formula & space group & system & method & calculated bandgap [eV] \\
\hline
MgSn5O6 & P4mm & - & BLYP & 0.67 \\
β-germanium nitride & No. 176 & uniaxial strain ε = +3% along [0001] & PBEsol0 & 3.98 \\